Simulation summary

| Compound | Space group | Method | Atomic volume [Å³ per atom] |
|---|---|---|---|
| IrAgSn4 | P4/mmm | PET-OMat-S (machine-learned potential) | 24.1 |